Simulation summary

When the reaction of Sn(CH3)Cl3 with HCl to form SnCl4 and CH4 in the gas phase is calculated with r2SCAN-D4//ωB97X-D3(BJ) (remark: the same calculation in ωB97M-V missed its lab check on activation energies), the activation enthalpy at 298 K (from separated reactants, singlet path) is 121.9 kJ/mol.